formula	space group	case	theory	remark	result
vanadium aluminium carbide (V2AlC)	P63/mmc, #194	MAX-phase structure, in tension along [2-1-10], other stresses relaxed	r2SCAN	run without spin, though a magnetic state lies lower at the highest stress; past the first instability in r2SCAN	energy relative to the unstrained structure at 20% tensile strain 295.0 meV per atom; energy relative to the unstrained structure at 22.5% tensile strain 352.1 meV per atom; energy relative to the unstrained structure at 25% tensile strain 409.1 meV per atom; energy relative to the unstrained structure at 27.5% tensile strain 459.6 meV per atom
ZrB2	P6/mmm	AlB2-type structure, in tension along [0001], other stresses relaxed	r2SCAN	-	energy relative to the unstrained structure at 1% tensile strain 1.2 meV per atom; energy relative to the unstrained structure at 2.5% tensile strain 7.6 meV per atom; energy relative to the unstrained structure at 5% tensile strain 29.5 meV per atom; energy relative to the unstrained structure at 7.5% tensile strain 63.7 meV per atom; energy relative to the unstrained structure at 10% tensile strain 108.7 meV per atom; energy relative to the unstrained structure at 12.5% tensile strain 162.7 meV per atom
Rh2Si	Pnma, #62	Co2Si-type structure, axes b < a < c, in tension along [001], other stresses relaxed	r2SCAN	-	energy relative to the unstrained structure at 15% tensile strain 91.7 meV per atom; energy relative to the unstrained structure at 17.5% tensile strain 112.1 meV per atom; energy relative to the unstrained structure at 20% tensile strain 132.3 meV per atom; energy relative to the unstrained structure at 22.5% tensile strain 152.1 meV per atom
AlN	F-43m	in tension along [110], other stresses relaxed	r2SCAN	-	energy relative to the unstrained structure at 1% tensile strain 1.1 meV per atom; energy relative to the unstrained structure at 2.5% tensile strain 6.5 meV per atom; energy relative to the unstrained structure at 5% tensile strain 24.6 meV per atom; energy relative to the unstrained structure at 7.5% tensile strain 52.2 meV per atom; energy relative to the unstrained structure at 10% tensile strain 87.2 meV per atom; energy relative to the unstrained structure at 12.5% tensile strain 127.7 meV per atom
zirconium(III) nitride (ZrN)	Fm-3m, #225	in biaxial tension in (111), equal strains in the plane, free along its normal	r2SCAN	-	energy relative to the unstrained crystal at 0.8% in-plane biaxial strain 2.2 meV per atom; energy relative to the unstrained crystal at 2% in-plane biaxial strain 13.4 meV per atom; energy relative to the unstrained crystal at 4% in-plane biaxial strain 52.5 meV per atom; energy relative to the unstrained crystal at 6% in-plane biaxial strain 115.9 meV per atom; energy relative to the unstrained crystal at 8% in-plane biaxial strain 200.7 meV per atom; energy relative to the unstrained crystal at 10% in-plane biaxial strain 303.9 meV per atom
NbAl3	I4/mmm	D022 structure, in shear on (010) along [100], other stresses relaxed	r2SCAN	-	strain energy at 1.4% shear strain 1.4 meV per atom; strain energy at 3.5% shear strain 8.9 meV per atom; strain energy at 7% shear strain 35.4 meV per atom; strain energy at 10.5% shear strain 78.2 meV per atom; strain energy at 14% shear strain 135.7 meV per atom; strain energy at 17.5% shear strain 205.6 meV per atom
pentatungsten trisilicide (W5Si3)	I4/mcm, #140	W5Si3-type structure, in tension along [001], other stresses relaxed	r2SCAN	past the first instability in r2SCAN	energy relative to the unstrained structure at 37.5% tensile strain 760.6 meV per atom; energy relative to the unstrained structure at 40% tensile strain 823.7 meV per atom; energy relative to the unstrained structure at 42.5% tensile strain 886.1 meV per atom; energy relative to the unstrained structure at 45% tensile strain 947.2 meV per atom
W	Pm-3n	A15 structure, in shear on (001) along [010], other stresses relaxed	r2SCAN	-	strain energy at 21% shear strain 233.3 meV per atom; strain energy at 24.5% shear strain 310.4 meV per atom; strain energy at 28% shear strain 391.3 meV per atom; strain energy at 31.5% shear strain 472.3 meV per atom; strain energy at 35% shear strain 552.4 meV per atom; strain energy at 38.5% shear strain 631.4 meV per atom
tin(IV) oxide (SnO2)	P42/mnm, #136	rutile-type structure, in tension along [100], other stresses relaxed	r2SCAN	-	energy relative to the unstrained structure at 15% tensile strain 104.5 meV per atom; energy relative to the unstrained structure at 17.5% tensile strain 139.5 meV per atom; energy relative to the unstrained structure at 20% tensile strain 177.7 meV per atom; energy relative to the unstrained structure at 22.5% tensile strain 218.5 meV per atom
molybdenum (Mo)	Im-3m, #229	ordered alloy with Sc substituting for 1 of 16 Mo atoms, neutral Mo15Sc cell of symmetry Pm-3m, in tension along [100], other stresses relaxed	r2SCAN	-	energy relative to the unstrained structure at 1% tensile strain 1.8 meV per atom; energy relative to the unstrained structure at 2.5% tensile strain 11.0 meV per atom; energy relative to the unstrained structure at 5% tensile strain 41.5 meV per atom; energy relative to the unstrained structure at 7.5% tensile strain 87.0 meV per atom; energy relative to the unstrained structure at 10% tensile strain 143.9 meV per atom; energy relative to the unstrained structure at 12.5% tensile strain 208.5 meV per atom
InP	F-43m	ordered alloy with N on 1 of 8 P sites, neutral In8P7N cell of symmetry F-43m, in shear on (111) along [11-2], other stresses relaxed	r2SCAN	-	strain energy at 1.4% shear strain 0.4 meV per atom; strain energy at 3.5% shear strain 2.4 meV per atom; strain energy at 7% shear strain 9.2 meV per atom; strain energy at 10.5% shear strain 20.0 meV per atom; strain energy at 14% shear strain 34.0 meV per atom; strain energy at 17.5% shear strain 50.8 meV per atom